First-principles data

We ran r²SCAN on r²SCAN+rVV10 geometries on the 6-cation-layer brookite TiO₂(001) slab in vacuum (indexed on a 9.2 × 5.4 × 5.1 Å cell, with 2 HF taken up on each face per 50 Å² cell) (remark: not checked against measurements; these methods wrongly put other TiO2 phases below rutile) and found that its energy relative to the bulk rutile (P42/mnm) phase and free HF at 0 K is -16.7 meV per cation and its energy of the crystal that it was cut from relative to the bulk rutile (P42/mnm) phase is -28.7 meV per cation.